Simulation summary

Cd<sub>2</sub>I<sub>3</sub>Br (space group Pm) was studied in HSE06+D3, where its mass per unit volume equals 5.325 g/cc, its average nearest-neighbor distance equals 2.910 Å, its lattice parameter along the a axis equals 7.283 Å, its lattice constant b equals 4.224 Å, its c-axis length equals 14.10 Å and its interaxial angle β in the conventional cell equals 99.83 degrees.

Within HSE06, KCuSiC (space group P4mm) is found to have a m<sub>e</sub>* of 0.43 m₀.

Within PBEsol, Ce substituting for Y (site 3 of 4) in Ba3Y4O9 (space group R3) (1 in 8) is found to have a lattice parameter along the a axis of 6.064 Å, a c-axis length of 25.41 Å, an average nearest-neighbor distance at the 6-coordinate dopant site of 2.359 Å and a relative change in volume per atom of 1.017 %.

Within OFR2, the (001) surface of MoNi3 (space group Pmmn) (13.2 Å film) (remark: doubtful: it includes the strain energy of another functional's geometry) is found to have a surface energy σ of 2.9 J/m^2.

Ag<sub>2</sub>Te<sub>2</sub>S (space group C2/m) was studied in PBEsol, where its mean atomic volume equals 26 Å³ per atom.

Ge substituting for Au in purple plague (AuAl2) (space group Fm-3m) (1 in 8) was studied in SCAN (remark: doubtful: it includes the strain energy of another functional's geometry), where its substitution energy equals 2.2 eV.

Ge<sub>Ga</sub> (5-fold site) in Ca<sub>2</sub>CuGa<sub>3</sub>Al<sub>4</sub> (space group C222) (1/9 substitution) was studied in r2SCAN+SOC (remark: doubtful: it includes the strain energy of another functional's geometry), where its substitution energy equals 0.1 eV.

A 2D sheet of Si<sub>2</sub>Te<sub>2</sub>I (space group P-1) (number of layers: 2) was studied in HSE06+D3, where its ionization potential equals 5.3 eV.

Al<sub>In</sub> (site 3 of 3) in In<sub>7</sub>GaAs<sub>8</sub> (space group I-4m2) (1/14 substitution) was studied in HSE06, where its theoretical largest spacing between adjacent energy levels near the Fermi level equals 0.581 eV and its theoretical gap between the highest occupied and lowest unoccupied levels equals 0.581 eV.

BaIr<sub>2</sub>PdGa<sub>4</sub> (space group R-3m) was studied in HSE06, where its mean density of states in a window of roughly ±0.2 eV centred on E<sub>F</sub> equals 0.294 states/eV per atom.

Within HSE06, InAsS<sub>3</sub> (space group Immm) is found to have a mass per unit volume of 3.445 g/cc, an average nearest-neighbor distance of 2.362 Å, a lattice parameter along the a axis of 7.266 Å, a lattice constant b of 8.144 Å, a c-axis length of 9.315 Å and a mean As–neighbor distance (4 nearest neighbors) of 2.174 Å.

Within r2SCAN, Pd substituting for Pt in Y2Pt (space group Pnma) (1 in 8) is found to have a mean density of states in a window of roughly ±0.4 eV centred on E<sub>F</sub> of 0.900 states/eV per atom.

A film, in (010) orientation, of lead(IV) sulfide (PbS<sub>2</sub>) (approximately 10 Å thick, with Mn on the outermost Pb sites) was studied in HSE06, where its largest local spin magnetic moment μ<sub>spin</sub> equals 4.510 μB.

Within r2SCAN+D3(BJ)-ATM, SrCa<sub>2</sub>MgAu<sub>4</sub> (10-10) (space group R-3m) (slab thickness = 5.7 Å) (remark: doubtful: it includes the strain energy of another functional's geometry) is found to have a surface energy σ of 0.8 J/m^2.

Within MS1, HfTiNi<sub>2</sub> (010) (space group P2<sub>1</sub>/m) (slab thickness = 5.9 Å) (remark: doubtful: it includes the strain energy of another functional's geometry) is found to have a surface energy σ of 2.3 J/m^2.

SrAuSn (space group P-6m2) was studied in HSE06, where its theoretical energy gap equals 0.0 eV.